Computed values

Ca2SiO4 (dicalcium silicate) (P2_1/m) by r2SCAN meta-GGA => E_f -3.25 eV atom⁻¹ [experiment: Ca2SiO4 (β, P21/c): formation enthalpy -543.7 kcal/mol (298 K)]